Calculated properties

| Crystal | Symmetry | Method | Average QTAIM charge of Zn [e] | Average QTAIM charge of Ga [e] | Average QTAIM charge of O [e] | Average QTAIM charge of N [e] |
|---|---|---|---|---|---|---|
| triclinic Ga3 N3 O1 Zn1 | P1, no. 1 | r2SCAN | 1.16 | 1.68 | -1.32 | -1.63 |